Calculated properties

Ti(NH3)I4 adsorbed on the N/Ti-terminated TiN(100) surface | rev-vdW-DF2 | shortest interfacial Ti–N bond, adsorbate Ti to surface N 2.10 angstrom | shortest bond from adsorbate Ti to surface Ti 3.16 angstrom | shortest interfacial I–Ti bond, adsorbate I to surface Ti 2.87 angstrom | intra-adsorbate Ti–I bond length 2.83 angstrom | intra-adsorbate Ti–N bond length 2.34 angstrom | intra-adsorbate N–H bond length 1.02 angstrom